1. Ta₅WN₃ (Cm, No. 8): WC electronic density of states near the Fermi level (within about 0.2 eV) 0.459 states/eV per atom
2. Ni2InSb (Pmn21), -4.5% uniaxial strain along [001]: r2SCAN meta-GGA electronic density of states near the Fermi level (within about 0.2 eV) 0.453 states/eV per atom
3. ScGe₂GaSe₅ (P3m1, No. 156): DFT (PBEsol) (remark: doubtful) electronic density of states near the Fermi level (within about 0.2 eV) 0.111 states/eV per atom
4. TiNb₄Ru₅ (P4/mmm, No. 123), +5.4% [001]/[100] shear strain: r2SCAN meta-GGA electronic density of states near the Fermi level (within about 0.2 eV) 0.906 states/eV per atom, strain energy 8.251 meV per atom, shear stress 3.404 GPa
5. Nb₂AsP (Imm2, No. 44), +3% [010]/[100] shear strain: vdW-DF-cx (remark: doubtful) electronic density of states near the Fermi level (within about 0.2 eV) 0.177 states/eV per atom, average Fermi velocity 3.059 10⁵ m/s
6. TiCr₃O₆ (R3, No. 146): DFT-LDA electronic density of states near the Fermi level (within about 0.2 eV) 0.418 states/eV per atom, spin polarization around the Fermi energy -91.12 %, maximum spin magnetic moment on a single atom 2.934 Bohr magnetons
7. CaCuOS (Cmcm, No. 63): DFT (PBE) electronic density of states near the Fermi level (within about 0.2 eV) 0.590 states/eV per atom
8. NbWAsP3 (Cm), +2.4% biaxial strain in the (001) plane: DFT (PBE) electronic density of states near the Fermi level (within about 0.2 eV) 0.453 states/eV per atom
9. half-Heusler LuPtBi (F-43m): revPBE electronic density of states near the Fermi level (within about 0.2 eV) 0.086 states/eV per atom
10. LaGdCuO4 (I4mm), +1.5% biaxial strain in the (001) plane, other dimensions held: DFT (PBE) (remark: doubtful) electronic density of states near the Fermi level (within about 0.2 eV) 0.131 states/eV per atom, spin polarization around the Fermi energy 12.86 %
11. CoPd₂Ni₃ (C2, No. 5): DFT (PBEsol) electronic density of states near the Fermi level (within about 0.2 eV) 1.417 states/eV per atom, spin polarization around the Fermi energy -78.17 %, maximum spin magnetic moment on a single atom 1.921 Bohr magnetons
12. CsNbSe₃ (Pm3̄m, No. 221): vdW-DF-cx electronic density of states near the Fermi level (within about 0.2 eV) 0.473 states/eV per atom, modulus of rigidity (Hill average) 37.77 GPa, E_VRH 95.53 GPa, C11 136.2 GPa, C12 33.37 GPa, C44 30.68 GPa